{"compound": "F-43m CdTe containing 9.0×10²⁰ cm⁻³ of Li_Cd defects (6.25% of Cd sites)", "system": "neutral dopant repeated periodically, cell clamped at the dopant-free r2SCAN+rVV10 lattice, SO coupling ignored", "method": "r2SCAN meta-GGA", "remark": "the same calculation in HSE06 missed its lab check", "theoretical bandgap shift upon doping, measured between the host-like band edges [eV]": 0.142}